Calculated properties

At the RPBE level, 3C-SiC ((110) biaxial strain, ε∥ = +4.5%, ε⊥ = 0) shows a harmonic average of the effective mass of holes over crystal directions of 0.479 m_0, an E_strain of 66.73 meV/atom and a mean biaxial stress (tension positive) of 20.39 GPa. When unstrained SiC (3C, F-43m) is measured, the hole mass is 0.45 m_e.

According to r²SCAN+D3(BJ), Al2GaP3 [I-4m2] (+1.6% axial strain along [001] at fixed cross-section) has a harmonic average of the effective mass of holes over crystal directions of 0.329 m_0, an E_strain of 2.197 meV/atom and an applied uniaxial stress (σ > 0 for tension) of 2.208 GPa.

At the PBE level, B4 MgSe shows a harmonic average of the effective mass of holes over crystal directions of 0.506 m_0.

At the PBEsol level, SrSe [Fm-3m] (on the lattice of BaSe) shows a harmonic average of the effective mass of holes over crystal directions of 0.444 m_0.

At the WC level, ZnSr2N2 [I4/mmm] (remark: doubtful) shows a harmonic average of the effective mass of holes over crystal directions of 0.787 m_0.

According to r2SCAN, Cd2CaAs2 [P-3m1] (keeping the CaZn2As2 lattice) has a harmonic average of the effective mass of holes over crystal directions of 0.172 m_0.

According to PBE+SOC, BeTe [F-43m] (-1% uniaxial strain along [111]) has a harmonic average of the effective mass of holes over crystal directions of 0.258 m_0.

According to PBE+D3(BJ), B3 ZnO (+2.4% axial strain along [110] at fixed cross-section) has a harmonic average of the effective mass of holes over crystal directions of 0.339 m_0, an E_strain of 4.012 meV/atom and an applied uniaxial stress (σ > 0 for tension) of 4.826 GPa. When unstrained ZnO (wurtzite, P63mc) is measured, the hole mass is 0.59 m_e.

According to LDA, SrS [Fm-3m] (keeping the BaS lattice) has a harmonic average of the effective mass of holes over crystal directions of 0.541 m_0.

At the PBEsol level, Al2PAs [P3m1] ((11-20) biaxial strain, ε∥ = +2.4%, ε⊥ = 0) shows a harmonic average of the effective mass of holes over crystal directions of 0.300 m_0, an E_strain of 13.92 meV/atom and a mean biaxial stress (tension positive) of 4.156 GPa.

At the PBE level, β-cristobalite SiO2 [I-42d] (+2% axial strain along [001] at fixed cross-section) shows a harmonic average of the effective mass of holes over crystal directions of 3.011 m_0.

According to GLLB-SC, Al3GaSb4 [P-4m2] has a harmonic average of the effective mass of holes over crystal directions of 0.176 m_0.

At the GLLB-SC level, antifluorite K2Se [Fm-3m] (remark: doubtful) shows a harmonic average of the effective mass of holes over crystal directions of 3.927 m_0.

At the PBE level, Al2GaPAs2 [I-4m2] shows a harmonic average of the effective mass of holes over crystal directions of 0.207 m_0.

According to r²SCAN+rVV10, GaBP2 [R3m] has a harmonic average of the effective mass of holes over crystal directions of 0.262 m_0.

According to PBE+D3, Si2P2O [Cmc21] has a harmonic average of the effective mass of holes over crystal directions of 0.732 m_0.

According to vdW-DF-cx, Li4HI3 [Pm-3m] has a harmonic average of the effective mass of holes over crystal directions of 1.323 m_0, a VRH shear modulus G of 16.37 GPa, a Young's modulus E in the Hill approximation of 39.50 GPa, an ω_max(Γ) of the simulation cell of 354.1 cm^-1, a ν_VRH of 0.207 and a vL (polycrystal) of 3.574 km/s.

According to r2SCAN, InB3N4 [P-43m] (-0.75% biaxial strain in the (001) plane) (remark: doubtful) has a harmonic average of the effective mass of holes over crystal directions of 0.934 m_0.

At the mBJ level, Li2O [Fm-3m] (-1% biaxial strain in the (001) plane) shows a harmonic average of the effective mass of holes over crystal directions of 1.671 m_0.

At the LDA level, defect chalcopyrite Ga2CdTe4 shows a harmonic average of the effective mass of holes over crystal directions of 0.186 m_0.

According to PBEsol, Al2GaScN4 [R3m] has a harmonic average of the effective mass of holes over crystal directions of 0.680 m_0, a VRH shear modulus G of 158.0 GPa, a Young's modulus E in the Hill approximation of 388.4 GPa, an elastic stiffness c11 of 494.7 GPa and an elastic stiffness c12 of 131.3 GPa.

According to PBEsol, BN [F-43m] has a harmonic average of the effective mass of holes over crystal directions of 0.518 m_0, a VRH shear modulus G of 388.2 GPa, a Young's modulus E in the Hill approximation of 872.0 GPa, an elastic stiffness c11 of 792.2 GPa and an elastic stiffness c12 of 182.3 GPa. When it is measured, the shear modulus is 409 GPa (cubic), the Young's modulus is 890 GPa (cubic), the C11 is 820 GPa (cubic (c-BN)) and the C12 is 190 GPa (cubic, 298 K).

According to vdW-DF-C09, CaSiF6 [Fm-3m] (remark: doubtful) has a harmonic average of the effective mass of holes over crystal directions of 4.667 m_0.

At the PBEsol level, zinc-blende ZnS (pressure: 3 GPa) shows a harmonic average of the effective mass of holes over crystal directions of 0.358 m_0, a VRH shear modulus G of 34.04 GPa, a Young's modulus E in the Hill approximation of 91.03 GPa, an elastic stiffness c11 of 119.9 GPa and an elastic stiffness c12 of 79.82 GPa. In experiments on ZnS (cubic, F-43m) at ambient pressure, the shear modulus is 33 GPa (polycrystal, 293 K). In experiments on ZnS (zinc blende, F-43m) at ambient pressure, the C11 is 98.1 GPa and the C12 is 62.7 GPa. In experiments on ZnS (zincblende, F-43m) at ambient pressure, the hole mass is 0.59 m_e (300 K) and the Young's modulus is 75 GPa.